{"formula": "thermal ALD of HfSi on Si-terminated HfSi(210) (axes b < c < a) from HfCp2Cl2, then SiH4, then H2", "case": "doses: 10 Pa for 2 s then 100 Pa for 10 s then 100 Pa for 10 s, with 5 s purges", "xc": "a mean-field microkinetic model on optB88-vdW//rev-vdW-DF2 (worse than guessing on published processes)", "remark": "this model missed its lab check; the model has no sink for the precursor's carbon, so any that stays limits growth; no growth of HfSi, with solid SiC favoured; that may be false, as this functional puts deposition too far uphill", "net Hf growth per cycle (100 °C) [atoms/nm²]": 0.00, "net Si growth per cycle (100 °C) [atoms/nm²]": 0.00, "net Hf growth per cycle (200 °C) [atoms/nm²]": 0.00, "net Si growth per cycle (200 °C) [atoms/nm²]": 0.00, "net Hf growth per cycle (300 °C) [atoms/nm²]": 0.00, "net Si growth per cycle (300 °C) [atoms/nm²]": 0.00}